Calculated properties

Within DFT-PBEsol, ScFe$_{4}$Si$_{2}$(001) in P4$_{2}$/mnm (film 5.6 angstroms in thickness) is found to have a work function Φ of 4.64 eV.
The (100) surface of IrPdGe2 in Pmn21 (7.3 Å film) was studied in HISS+SOC, where its work function Φ equals 4.77 eV.
Within v2-sregTM, delta-Pd$_{2}$Al$_{3}$(10$\bar{1}$0) (film 10.9 angstroms in thickness) is found to have a work function Φ of 4.63 eV.
A (101) film of MoCr8 (about 8 Å thick ({310} on the underlying cubic axes), with W for the outermost Cr) was studied in DFT-PBEsol, where its work function Φ equals 4.24 eV.
MnGa$_{2}$O$_{4}$(110) in C2/m (film 11.5 angstroms in thickness) was studied in DFT-PBEsol (remark: not the ground state), where its work function Φ equals 4.12 eV.
A sheet of SnAsSe$_{3}$ in P6$_{3}$mc (1L) was studied in r2SCAN+D3(BJ), where its work function Φ equals 5.14 eV.
A (10-10) film of Ca$_{2}$RhZn$_{3}$ (thickness ≈ 9 Å, indices referred to the ordered cell, Y substituted for the outermost Ca) was studied in DFT-HSE06, where its work function Φ equals 3.00 eV.
Within DFT (LDA), NiAuSn$_{6}$(110) in C2/m (film 9.9 angstroms in thickness) is found to have a work function Φ of 4.46 eV.
ErTl(110) in Pm$\bar{3}$m (film 5.3 angstroms in thickness) was studied in DFT-r2SCAN (remark: doubtful), where its work function Φ equals 3.58 eV.
Within r2SCAN+rVV10, Ba$_{4}$Rh$_{2}$AuZn(11$\bar{2}$0) in P$\bar{6}$m2 (film 11.3 angstroms in thickness) is found to have a work function Φ of 2.62 eV.
Ta$_{4}$W$_{2}$Mo$_{3}$(10$\bar{1}$0) in P$\bar{3}$m1 (film 11.7 angstroms in thickness) was studied in DFT-r2SCAN, where its work function Φ equals 4.08 eV.
Within DFT-PBEsol, a (10-10) film of MgPd$_{3}$Cu$_{2}$ (approx. thickness: 7 Å, orientation: {211} (parent cubic basis), substitution: Ag for outermost Cu) is found to have a work function Φ of 4.65 eV.